| crystal | symmetry | case | theory | remark | result |
|---|---|---|---|---|---|
| AlN | P63mc | Zn on Al's site at the inversion domain boundary of the type IDB* on (10-10), charge -1 | r2SCAN | not checked against measurements | segregation energy at the site closest to the fault plane (negative = bound) -0.045 eV |
| a regular Si-Si bond near the interface of SiO2 on Si(001) | - | 0.2 Å into the amorphous SiO2 from interface 2, total charge 0, reaction: Si-Si + HF → Si-F + H-Si | r²SCAN+rVV10 | one path at one site in one model; not checked against measurements | relative energy of the initial state (zero: separated neutral site and HF gas molecule) 0.82 eV; transition-state energy, E_TS, with the bare neutral site and HF in the gas phase as the energy zero 1.67 eV; relative energy of the final state (zero: separated neutral site and HF gas molecule) -0.44 eV |
| Ca2Pd2Ge | Fdd2 | r2SCAN structure, axes c < a < b | HSE06 + Boltzmann transport with a constant mean free path | not checked against measurements | relative resistivity change in a transverse magnetic field (orbital effect, averaged over three axes, B times mean free path of 100 T nm) 5.5 %; relative resistivity change in a transverse magnetic field (orbital effect, averaged over three axes, B times mean free path of 1000 T nm) 190 %; orbital contribution to the longitudinal magnetoresistance at Bλ = 100 T nm, averaged over x, y and z 2.0 %; orbital contribution to the longitudinal magnetoresistance at Bλ = 1000 T nm, averaged over x, y and z 22 % |
| attack of aqueous HF on SiH₂(SiH₃)–H (molecular model of Si) with Si–H bond rupture | - | 3 extra explicit H2O, [etchant] = 1 M, direct route, no adduct | LC-ωPBE-D3(BJ)/SMD//B3LYP-D4 | this method missed its lab check; the change with temperature is unreliable | per-bond log10 TST rate (rate in s⁻¹) for 1 M etchant at T = 80 °C -1.8 |
| SiHOCH(CH₃)₂* → CH₃CH(CH₃)O* + SiH* on TiSi₂(021) (C49, Si-term., a < c < b) | - | - | optB88-vdW//rev-vdW-DF2 | not checked against measurements; the surface itself rearranges | reaction energy with each species adsorbed separately -0.72 eV |
| the gas-phase dissociative ionization e⁻ + ZnEt(nPr) → ZnEt⁺ + nPr + 2 e⁻ | - | - | PBE0-D3(BJ)//ωB97X-D3(BJ) | not checked against measurements | E_th (thermochemical, 0 K) 9.69 eV |
| substitutional fluorine impurity (F_O) in amorphous In₂O₃ | - | in place of an O atom that was bonded to four In atoms at 2.17, 2.18, 2.29 and 2.37 Å | DD-PBE0 | a learned potential made the glass; not checked against measurements; one site in one model | transition level ε(1+/1−) measured down from the CBM -1.24 eV |
| clean Cu(111) surface | - | CF3COOH adsorbed, 0.88 nm² supercell | transition-state theory on optB88-vdW//r²SCAN+rVV10 | not checked against measurements | log10 of the rate constant for non-dissociative desorption in s⁻¹ at 150 °C 12.2 |
| Wulff shape of tetragonal (P42/nmc) HfO2 | - | indexed on the primitive cell, bare, built from the faces (001), (100), (101), (110), (112) | r²SCAN+rVV10 | not checked against measurements | area share of the (101) faces 76 %; area share of the (001) faces 8 %; area share of the (110) faces 6 %; area share of the (100) faces 10 %; area share of the (112) faces 0.0 % |
| gaseous Ti(OMe)4(OH2) | - | name: aquatetramethoxotitanium | ωB97X-D3(BJ) | - | ZPVE 5.261 eV |
| vacant Si site on the Si/Y-terminated (001) facet of YSi (structure type CrB) | - | unreconstructed | PBEsol | not checked against measurements; this ideal face wouldn't be stable in equilibrium | effective formation energy at 300 °C relative to the stoichiometric bulk crystal 0.96 eV |
| Ta(110) with a terrace Cl density of 3.3 per nm² | - | etch step *TaCl + *Cl → TaCl2(g) (the Ta is an adatom, and takes Cl from the terrace), 1.23 nm² surface cell | r²SCAN+rVV10 | not checked against measurements | E_act 0.38 eV; reverse reaction barrier with the products still adsorbed 0.49 eV |
| the reaction CH3CH2OH* → CH2CH2OH* + H* on Mo(110) precovered with 5.3 Br per nm² | - | 1.12 nm² cell | rev-vdW-DF2 | not checked against measurements; the layer rearranges into a higher form than its reference, and a lower one may exist | reaction energy with each species adsorbed separately -0.02 eV |
| the gas-phase reaction Al(CH3)3 + SiF(OSiH3)3 → Al(CH3)2F + Si(CH3)(OSiH3)3 | - | second reactant: a molecular model of a fluoride; surface modeled: silica | transition-state theory with Eckart tunneling on PBE0-D3(BJ)//ωB97X-D3(BJ) | not checked against measurements | log10(k_∞/cm³ molecule⁻¹ s⁻¹) at 100 °C -22.5; log10(k_∞/cm³ molecule⁻¹ s⁻¹) at 200 °C -21.1; log10(k_∞/cm³ molecule⁻¹ s⁻¹) at 300 °C -20.1; log10(k_∞/cm³ molecule⁻¹ s⁻¹) at 400 °C -19.4 |
| an isolated pair of neutral Rb and Au atoms | - | lowest electronic state found, relative to the separate atoms | scalar-relativistic Hartree-Fock | not checked against measurements | V(r = 1.4 Å) 45.17 eV; V(r = 1.5 Å) 30.34 eV; V(r = 1.6 Å) 20.55 eV; V(r = 1.8 Å) 9.613 eV; V(r = 2 Å) 4.471 eV; V(r = 2.2 Å) 1.847 eV |
| ZnO (P63mc) with Lu on 2.78% of the Zn sites (1.2×10²¹ cm⁻³) | - | periodic array of neutral dopants, at the undoped r2SCAN lattice, no spin-orbit coupling | TASK on r²SCAN geometries | not checked against measurements | VBM shift upon doping, with host-core alignment -0.019 eV; fraction of spectral weight preserved at the valence band edge 90 %; Lu contribution to the valence band maximum 0.1 %; CBM energy of the doped crystal relative to the pristine CBM, after alignment at the host cores -0.035 eV; unfolded spectral weight of the conduction band minimum 99 %; atom-projected weight of Lu at the conduction band edge E_C 1.7 % |
| amorphous Al2O3 on amorphous InGaZnO4 | - | O atom (bonded to 1 H at 0.99 Å, 1 Ga at 1.88 Å and 1 In at 2.23 Å; bonded to the added H; 3.8 Å into the amorphous InGaZnO4 from the interface) at interstitial H (charge +1; 4.7 Å into the amorphous InGaZnO4 from the interface) in a stack | PBEsol ΔSCF on HSE06 geometries | atoms' shifts narrowly missed their lab check; one small model of the interface; includes a wider rearrangement of the stack | contribution of final-state screening to the oxygen 1s XPS shift compared with the same atom without the defect 0.67 eV |
| O-vacancy defect near the interface of an amorphous Al₂O₃ film on amorphous InGaZn₄O₇ | - | depth 2.6 Å from interface 2 into amorphous InGaZn₄O₇, site bonded to 3 In, E_F at VBM(a-InGaZn₄O₇), relative to gas-phase O₂ molecules | HSE06 | one site in one model; not checked against measurements | E_form(q = +1) 1.14 eV; E_form(q = 0) 3.52 eV |
| H-covered 4H-SiC(0001) | - | reaction CH3(g) + H* → CH4(g) (abstraction by a radical) at a surface Si atom, 0.98 nm² cell | r²SCAN+rVV10 | - | transition-state Bader charge of the reacting Si atom 2.70 e; transition-state Bader charge of the reacting H atom -0.51 e; transition-state Bader charge of the reacting C atom -0.11 e |
| the gas-phase dissociative ionization e⁻ + ZnMe(NEtMe) → Zn(NEtMe) + CH3⁺ + 2 e⁻ | - | - | PBE0-D3(BJ)//ωB97X-D3(BJ) | not checked against measurements | E_th (thermochemical, 0 K) 13.16 eV |
| VF3 | R-3c | - | RPBE//rev-vdW-DF2 | open d shells are described poorly without a U; only collinear orders in a small cell were searched | total magnetic moment per formula unit 2 μB; largest atomic magnetic moment 1.85 μB |
| Si-N hydrolysis in Si(NH₂)₃-N(SiH₃)₂ (SiN cluster model, aqueous, ethylenediamine-assisted) | - | explicit solvation by 3 further H2O, 1 mol dm⁻³ etchant, by an associative mechanism | ωB97M-V/C-PCM//B3LYP-D4 | this method missed its lab check; the change with temperature is unreliable; probably overstates the barrier, as another protonated group would leave first; ωB97M-V's Si-N barriers are far below those from measured etch rates | per-bond log10 TST rate (rate in s⁻¹) for 1 M etchant at T = 80 °C -1.3 |
| cubic CoSi | P2₁3, No. 198 | antisite disorder, long-range order parameter 0.50, where 1 is ordered and 0 random, begun with parallel moments | PBEsol | the lattice partly rebuilt itself on relaxing; a cell changed shape, which a film might not allow; not fully relaxed | shortest Co–Co distance 2.29 Å; minimum interatomic distance r_min for Co-Si pairs 2.12 Å; shortest Si–Si distance 2.32 Å |
| splitting of W(CO)₆* into W(CO)₅* and CO* on the tetragonal WSi₂(112) surface with silicon as the outermost layer | - | - | RPBE//rev-vdW-DF2 | the barrier may be far too high, as the path may not begin at the reactant's lowest pose; the reactant is unbound in this method, so this means little | energy barrier for the surface reaction from the adsorbed initial state 0.50 eV |